Simulation summary

[r²SCAN+rVV10] anatase TiO2 co-doped with 2 Y and 1 Mo on Ti sites per 16 formula units, lowest arrangement found, stress-free, space group P1 (remark: not checked against measurements): smallest unit-cell parameter = 3.781 Å, length of the intermediate cell axis = 3.837 Å, max(a, b, c) = 10.020 Å, cell volume divided by the number of formula units = 36.35 Å^3, max. displacement from ideal site = 0.70 Å